Simulation summary

Task: estimate the r2SCAN, with faces that PET-OMat relaxed and DFT didn't result for hexagonal La2O3 [P-3m1] (face: (0 0 1)).
Answer: E$_{f}$ of a 5 nm particle (ML-relaxed slabs, no DFT relaxation) -3.611 eV per atom